formula  space group  functional  result
Sr₂Ag₄InGe₃  P-4m2  r2SCAN  Ag–Ge nearest-neighbor distance 2.57 angstrom; Ag–In nearest-neighbor distance 2.77 angstrom; Sr–Ge nearest-neighbor distance 3.38 angstrom
YMnPdSi₂  I-4m2  r2SCAN  distance between nearest silicon atoms 2.34 angstrom; Mn–Si nearest-neighbor distance 2.47 angstrom; Pd–Si nearest-neighbor distance 2.47 angstrom; Y–Si nearest-neighbor distance 3.09 angstrom
Co₆ZnGa₅  Cmmm  r2SCAN  Co–Ga nearest-neighbor distance 2.46 angstrom; Co–Zn nearest-neighbor distance 2.49 angstrom
Ra₅GeBr₅  C2/m  r²SCAN+rVV10  Ra–Ge nearest-neighbor distance 3.29 angstrom; Ra–Br nearest-neighbor distance 3.38 angstrom
Sc₃Rh₂Ga₄  C2/m  r2SCAN  Rh–Ga nearest-neighbor distance 2.50 angstrom; Sc–Ga nearest-neighbor distance 2.83 angstrom
ordered Mg₀.₅Zn₀.₅Ga  Pnma  r2SCAN  Zn–Ga nearest-neighbor distance 2.56 angstrom; distance between nearest gallium atoms 2.58 angstrom; Mg–Ga nearest-neighbor distance 2.87 angstrom
La4MgAg5  P4/mmm  r2SCAN  distance between nearest silver atoms 2.94 angstrom; Mg–Ag nearest-neighbor distance 3.00 angstrom; La–Ag nearest-neighbor distance 3.28 angstrom
NaRhGeO4  Imma  r2SCAN  Ge–O nearest-neighbor distance 1.88 angstrom; Rh–O nearest-neighbor distance 2.06 angstrom; Na–O nearest-neighbor distance 2.16 angstrom
Fe₃V₂P₆O₂₄Te  P1  r²SCAN+U  P–O nearest-neighbor distance 1.51 angstrom; Fe–O nearest-neighbor distance 1.92 angstrom; V–O nearest-neighbor distance 2.06 angstrom; O–Te nearest-neighbor distance 2.11 angstrom
Ca₃RuN₃  Cmcm  r2SCAN  Ru–N nearest-neighbor distance 1.86 angstrom; Ca–N nearest-neighbor distance 2.35 angstrom
K2Gd4Cu4S9  C2/m  r2SCAN  Cu–S nearest-neighbor distance 2.34 angstrom; Gd–S nearest-neighbor distance 2.69 angstrom; K–S nearest-neighbor distance 3.15 angstrom
Li₃BaMnN₃  R-3  r2SCAN  Mn–N nearest-neighbor distance 1.76 angstrom; Li–N nearest-neighbor distance 2.11 angstrom; Ba–N nearest-neighbor distance 2.75 angstrom